r2SCAN run on CuAu-I ordered InGaAs2 [P-4m2], Cd on Ga's site, In and Ga in alternate (001) planes (the real alloy is mostly random), charge -1 finished: avg. Bader charge (4 As sites, 2.6 Å from defect center) = -0.71 e, avg. Bader charge (8 In sites, 4.2 Å from defect center) = 0.70 e, avg. Bader charge (4 Ga sites, 4.2 Å from defect center) = 0.68 e
r2SCAN on r2SCAN+rVV10 geometries run on α-cristobalite SiO2(101) with 4.9 single silanols per nm², As atom (in a molecule with no bond to the surface; bonded to 3 C) of intact adsorbed AsEt3, coverage 0.61 per nm² finished: atoms-in-molecules (AIM) charge on As in the ground state = 0.74 e, Bader charge on As in the core-hole state, including the charge of the hole = 0.50 e, ΔN_Bader of the adsorbate (core-hole state minus ground state, overestimates charge transfer) = 0.09
r2SCAN run on zinc-blende GaAs [F-43m], Mg on Ga's site next to Te on As's site, charge 0 finished: avg. Bader charge (3 As sites, 3.2 Å from defect center) = -0.95 e, avg. Bader charge (3 Ga sites, 3.3 Å from defect center) = 0.65 e, avg. Bader charge (2 Ga sites, 4.2 Å from defect center) = 0.67 e, avg. Bader charge (3 Ga sites, 5.0 Å from defect center) = 0.67 e, avg. Bader charge (3 As sites, 5.2 Å from defect center) = -0.66 e